DFT results

Hf2Mo (space group #63) | HSE12 | atomic volume: 20.1 Å³ per atom
RhPt2Si (space group #12) | r2SCAN | enthalpy of formation: -0.56 eV atom⁻¹
TeS2 (space group #43) | AFQMC | crystal binding energy relative to isolated atoms: 2.617 eV atom⁻¹
GdTaO4 (space group P2/c), +1% biaxial strain in the (001) plane | r²SCAN0 | computed band gap: 6.84 eV
Cs4OCl2 (space group #139) | PBEsol | lowest optical phonon frequency at Γ (imaginary shown as negative): -29.75 cm-1
MgIn2SnAs4 (space group #121), at 1 GPa | PBE0+SOC | atomic volume: 27.5 Å³ per atom
YScO4 (space group Cm) | PBEsol | S-wave velocity of the polycrystalline material: 3.927 km s⁻¹ | elastic-constant Debye temperature TD: 579.0 K
Ba2LuSbO6 (space group #225) | r²SCAN+D3(BJ) (remark: without LO-TO splitting) | highest-frequency Γ mode without LO–TO splitting: 768 cm-1